DFT results

Formula & Symmetry & Functional & Lowest zone-center optical phonon frequency (negative if imaginary) [cm^-1] \\
\hline
rhombohedral ordered AlP0.5As0.5 & R-3m & GFN1-xTB (tight binding) & 25.06 \\